Stillinger-Weber (force field) predicts that a 2D sheet of molybdenum ditelluride (under an in-plane biaxial strain of -0.5%) has an E_strained − E_unstrained of 0.580 meV/atom and an average in-plane stress σ_2D (+ tensile, − compressive) of -0.525 N/m.
PET-MAD-S 1.6+D3(BJ) (machine-learned potential) gives rhombohedral perovskite LaGaO3 (+2.4% (0001) biaxial strain, out-of-plane dimension fixed) an E_strained − E_unstrained of 17.58 meV/atom and an average in-plane stress (σ_xx + σ_yy)/2 (tensile > 0) of 9.578 GPa.
DFT-PBEsol gives TiHfSr2O6 (space group Pmm2) ((010)-plane biaxial strain: +3%) an E_strained − E_unstrained of 18.99 meV/atom and an average in-plane stress (σ_xx + σ_yy)/2 (tensile > 0) of 7.442 GPa.
DFT-PBEsol predicts that SrHfSb2Te2 (space group P4mm) (-0.75% biaxial strain in the (100) plane) has an E_strained − E_unstrained of 0.539 meV/atom and an average in-plane stress (σ_xx + σ_yy)/2 (tensile > 0) of -0.491 GPa.
PET-OMat-S (machine-learned potential) gives Mn2ScInO6 (space group P-3m1) (-3.6% (0001) biaxial strain, out-of-plane dimension fixed) an E_strained − E_unstrained of 39.90 meV/atom and an average in-plane stress (σ_xx + σ_yy)/2 (tensile > 0) of -16.32 GPa.
WC gives cubic lithium sulfide ((001)-plane biaxial strain: -2%) an E_strained − E_unstrained of 3.773 meV/atom and an average in-plane stress (σ_xx + σ_yy)/2 (tensile > 0) of -2.024 GPa.
PET-OMat-S (machine-learned potential) predicts that Cu8O2SeS (space group F-43m) ((001)-plane biaxial strain: -1%) has an E_strained − E_unstrained of -0.386 meV/atom and an average in-plane stress (σ_xx + σ_yy)/2 (tensile > 0) of 0.213 GPa.
DFT-r2SCAN predicts that Al3As2Sb (space group I-4m2) ((001)-plane biaxial strain: -1%) has an E_strained − E_unstrained of 1.704 meV/atom and an average in-plane stress (σ_xx + σ_yy)/2 (tensile > 0) of -1.106 GPa.
GFN1-xTB (tight binding) predicts that wurtzite Si0.5Ge0.5 (-1.2% strain applied along the [11-20] axis) has an E_strained − E_unstrained of 1.167 meV/atom and an applied uniaxial stress (σ > 0 for tension) of -1.350 GPa.
DFT (LDA) predicts that Co2CaO4 (space group Cmcm) ((001)-plane biaxial strain: -2.25%) (remark: doubtful) has an E_strained − E_unstrained of 10.14 meV/atom.
PET-MAD-S 1.6 (machine-learned potential) gives Zr6CN3 (space group R3) (+1.5% strain applied along the [0001] axis) an E_strained − E_unstrained of 2.731 meV/atom and an applied uniaxial stress (σ > 0 for tension) of 4.033 GPa.
DFT-PBEsol predicts that LiGeTaO5 (space group C2/c) (+2.4% uniaxial strain along [010], other dimensions held) has an E_strained − E_unstrained of 3.411 meV/atom and an applied uniaxial stress (σ > 0 for tension) of 4.020 GPa.
rigid-ion Morse (force field) predicts that SrAl2TiO6 (space group Imm2) (-3% biaxial strain in the (010) plane) has an E_strained − E_unstrained of 20.92 meV/atom and an average in-plane stress (σ_xx + σ_yy)/2 (tensile > 0) of -10.95 GPa.
rigid-ion Morse (force field) gives MgZnO2 (space group Pmn21) (-2% uniaxial strain along [010]) an E_strained − E_unstrained of 1.305 meV/atom and an applied uniaxial stress (σ > 0 for tension) of -1.747 GPa.
PET-OMAD-S (machine-learned potential) gives γ-copper(I) bromide (space group F-43m) ((001)-plane biaxial strain: +2%) an E_strained − E_unstrained of 1.396 meV/atom and an average in-plane stress (σ_xx + σ_yy)/2 (tensile > 0) of 0.491 GPa.
PET-OMat-S (machine-learned potential) gives ordered W0.375Mo0.625N (space group P-3m1) (-2% strain applied along the [1-100] axis) an E_strained − E_unstrained of 6.448 meV/atom and an applied uniaxial stress (σ > 0 for tension) of -9.886 GPa.
DFT-PBE predicts that wurtzite aluminum antimonide (space group P63mc) ((0001)-plane biaxial strain: +0.5%) has an E_strained − E_unstrained of 0.504 meV/atom and an average in-plane stress (σ_xx + σ_yy)/2 (tensile > 0) of 0.558 GPa.
DFT-PBE gives CuAu-ordered Ga0.5Al0.5As ((001)-plane biaxial strain: +2%) an E_strained − E_unstrained of 5.886 meV/atom and an average in-plane stress (σ_xx + σ_yy)/2 (tensile > 0) of 1.991 GPa.
PET-OMAD-S+D3(BJ) (machine-learned potential) predicts that MoWS2Se2 (space group Pm) (+2% (001) biaxial strain, out-of-plane dimension fixed) has an E_strained − E_unstrained of 12.20 meV/atom and an average in-plane stress (σ_xx + σ_yy)/2 (tensile > 0) of 5.320 GPa.
DFT-PBEsol predicts that ordered Zr0.25Ti0.75Si2 (space group Amm2) (+0.75% strain applied along the [100] axis) has an E_strained − E_unstrained of 0.702 meV/atom and an applied uniaxial stress (σ > 0 for tension) of 1.920 GPa.
AM05 gives bct Sn (space group I4/mmm) (-3.6% uniaxial strain along [100]) (remark: doubtful) an E_strained − E_unstrained of 3.721 meV/atom.
DFT-r2SCAN predicts that TaNbO5 (space group P2/m) (+2.4% biaxial strain in the (001) plane) has an E_strained − E_unstrained of 2.773 meV/atom and an average in-plane stress (σ_xx + σ_yy)/2 (tensile > 0) of 1.304 GPa.
PET-OMat-S (machine-learned potential) gives dicobalt boride (space group I4/mcm) ((001)-plane biaxial strain: +3%) an E_strained − E_unstrained of 19.74 meV/atom and an average in-plane stress (σ_xx + σ_yy)/2 (tensile > 0) of 11.68 GPa.
PET-OMAD-S+D3(BJ) (machine-learned potential) predicts that tantalum nickel sulfide (space group Cmcm) (+1% (010) biaxial strain, out-of-plane dimension fixed) has an E_strained − E_unstrained of 1.928 meV/atom and an average in-plane stress (σ_xx + σ_yy)/2 (tensile > 0) of 1.712 GPa.